Mg3IrCu2 (P-3m1, No. 164), V_Mg^{×} defect (next to 7 Cu, 1 Ir and 6 Mg), 48-atom supercell, referenced to the pure elements by MACE-MPA-0 (machine-learned potential) => ΔE_f 1.06 eV
Sc6PdSi2 (P-62m, No. 189) by SevenNet-l3i5 (machine-learned potential) => lowest zone-centre optic mode frequency (negative when imaginary) 75.42 cm⁻¹
Zr2TiN (P63/mmc, No. 194), (11-20) surface plane, 6.3 Å thick film by r2SCAN+D3(BJ)-ATM+SOC => work function φ 3.02 eV
PtSSe (Pm, No. 6), free-standing 2D crystal, 2L by r2SCAN+SOC => conduction band minimum below the vacuum level 4.64 eV
TiSn3NbS10 (P3m1, No. 156), Ti_Sn^{×} defect (site 2 of 3), 45-atom supercell, referenced to the pure elements by rVV10 => ΔE_f -2.40 eV
CdZn4S3Se2 (I-4m2, No. 119) by PET-OMat-S (machine-learned potential) (remark: without LO-TO splitting) => ω_max(Γ) 303 cm⁻¹
SrCa5Mg4 (P4/mmm, No. 123), (110) surface plane, 11.1 Å thick film by SevenNet-l3i5 (machine-learned potential) => γ_surf 0.34 J/m2
ZrS2 (zirconium(IV) sulfide) (Cmc21, No. 36) by r2SCAN+D3(BJ) => V/N 23.0 Å^3/atom
MgPtSi (Pnma, No. 62), Al_Si defect, on 1 of 16 sublattice sites by HSE => substitutional energy -0.47 eV
Ti3SnO8 (P2, No. 3), P_O defect (site 2 of 4), on 1 of 16 sublattice sites by r2SCAN+rVV10 => substitutional energy 7.20 eV
La2YScO6 (R3, No. 146), Ti_La defect (site 2 of 2), on 1 of 6 sublattice sites by HSE (remark: doubtful: the cell isn't fully relaxed) => substitutional energy 0.97 eV
Ca4As7P (Cm, No. 8) by HSE => computed energy gap 0.00 eV
La2CoZnBi (P4/mmm, No. 123), Au_Zn defect, on 1 of 6 sublattice sites by r²SCAN => density of states within about 0.4 eV of the Fermi energy 0.376 states/eV per atom
Ba2CdAsBi (Cmc21, No. 36), (100) surface plane, 9.4 Å thick film by SCAN => conduction band minimum below the vacuum level 2.91 eV
MoNi7 (P-6m2, No. 187), V_Ni^{×} defect (site 3 of 3), supercell size: 24 atoms, chemical potential limit: Mo-rich by r²SCAN => ΔE_f 1.70 eV
Ag2CdGeSeTe3 (Cm, No. 8), (010) surface plane, 13.3 Å thick film by r²SCAN => ionization potential (IP) 5.36 eV
K2LaO6At (Fm-3m), (110) surface, 9.2 Å film by LAK => conduction band minimum below the vacuum level 4.97 eV
AgCu2I4 (I-4, No. 82), V_Ag^{×} defect, 35-atom supercell by HSE => density of states within about 0.4 eV of the Fermi energy 0.706 states/eV per atom
W3MoGe2Si6 (Pm, No. 6), V_Si^{×} defect (next to 4 Ge, 1 Mo, 1 Si and 4 W), 24-atom supercell by r²SCAN => mean outward NN displacement Δr around the defect -0.026 Å, max. displacement of host atoms 0.164 Å
SrVO3 (P21/m), (010) surface, 4.0 Å film by HSEsol => conduction band minimum below the vacuum level 1.30 eV
CuCdGaS3 (Cm, No. 8) by HSE => computed minimum direct band gap 1.412 eV
Ge15C (P1, No. 1), F_i^{×} defect, supercell size: 32 atoms, chemical potential limit: C-rich by LDA (remark: doubtful: it includes the strain energy of another functional's geometry) => ΔE_f -2.01 eV
Ti3TaAl4 (P4/mmm, No. 123), Ga_Al defect (next to 4 Al and 8 Ti), on 1 of 16 sublattice sites by r²SCAN => lattice parameter along the a axis 2.810 Å, lattice parameter c 16.34 Å, doped-site bond distance d_avg, averaged over the 12 nearest neighbours 2.817 Å, per-atom volume change ΔV/V_0 -0.242 %
CsH6AsC2Se2 (C2/c, No. 15), V_As^{×} defect, 48-atom supercell, referenced to the pure elements by r²SCAN => ΔE_f 1.83 eV